When Cs4RhO4 (C2/m) is calculated with r2SCAN, the calculated density is 5.228 g/cc, the mean distance to the closest neighbouring atom is 2.386 Å, the a is 10.38 Å, the unit cell dimension b is 6.734 Å, the unit cell dimension c is 6.684 Å and the cell angle beta (conventional cell) is 108.3 °. We ran r2SCAN on Au2Ag6Bi (Immm) (6 GPa) and found that its calculated density is 12.94 g/cc, its mean distance to the closest neighbouring atom is 2.819 Å, its minimum first-shell distance around Bi is 2.980 Å and its (V − V0)/V0 is -5.234 %. When BiHBrI (P3m1) is calculated with r2SCAN+D3(BJ), the calculated density is 6.688 g/cc, the mean distance to the closest neighbouring atom is 2.715 Å, the a is 3.994 Å, the unit cell dimension c is 29.96 Å and the average Bi-site bond length (3 nearest neighbors) is 2.306 Å. We ran HSE06 on CdPb4S5 (I4/mmm) and found that its calculated density is 7.087 g/cc, its mean distance to the closest neighbouring atom is 2.719 Å, its a is 4.192 Å, its unit cell dimension c is 29.37 Å and its average S-site bond length (6 nearest neighbors) is 2.957 Å. We ran rVV10 on MnNbSe3 (P21/m) and found that its calculated density is 5.977 g/cc, its mean distance to the closest neighbouring atom is 2.535 Å, its a is 7.011 Å, its unit cell dimension b is 3.463 Å, its unit cell dimension c is 9.388 Å and its cell angle beta (conventional cell) is 110.3 °. When Ba2Cu3 (R-3m) is calculated with r2SCAN, the calculated density is 5.375 g/cc, the mean distance to the closest neighbouring atom is 3.001 Å, the a is 4.458 Å, the unit cell dimension c is 25.06 Å and the Cu-site bond distance averaged over the first neighbor shell is 2.929 Å. In the lab, unstrained UNi5 (F-43m) shows a density of 11.3 g/cm³. When AuBe5-type UNi5 ((001) biaxial strain, ε = +1%) is calculated with r2SCAN, the calculated density is 11.66 g/cc, the mean distance to the closest neighbouring atom is 2.484 Å, the minimum first-shell distance around U is 2.760 Å, the maximum first-shell bond length around uranium is 2.908 Å and the out-of-plane strain normal to (001) is -1.102 %. We ran r2SCAN on BaPdSn2 (Cmcm) and found that its calculated density is 7.109 g/cc, its mean distance to the closest neighbouring atom is 2.934 Å, its a is 4.866 Å, its unit cell dimension b is 19.58 Å, its unit cell dimension c is 4.718 Å and its Sn-site bond distance averaged over the first neighbor shell is 2.787 Å. We ran PBEsol on Be4CdSnS6 (P2/m) and found that its calculated density is 4.249 g/cc, its mean distance to the closest neighbouring atom is 2.361 Å, its a is 5.950 Å, its unit cell dimension b is 3.406 Å, its unit cell dimension c is 8.862 Å and its cell angle beta (conventional cell) is 90.84 °. We ran r2SCAN on MoRh (Cmmm) and found that its calculated density is 11.21 g/cc, its mean distance to the closest neighbouring atom is 2.588 Å, its a is 6.417 Å, its unit cell dimension b is 6.617 Å, its unit cell dimension c is 2.774 Å and its average Mo-site bond length (11 nearest neighbors) is 2.719 Å. When Cu2SnBi (P-3m1) (P-3m1 ordered phase, 25% dissimilar pairs) is calculated with r2SCAN, the calculated density is 9.434 g/cc, the mean distance to the closest neighbouring atom is 2.649 Å, the a is 4.247 Å and the unit cell dimension c is 20.50 Å. When Mg2OS (I-42d) is calculated with r2SCAN, the calculated density is 2.463 g/cc, the mean distance to the closest neighbouring atom is 2.110 Å, the a is 5.193 Å, the unit cell dimension c is 9.666 Å and the average Mg-site bond length (2 nearest neighbors) is 2.002 Å.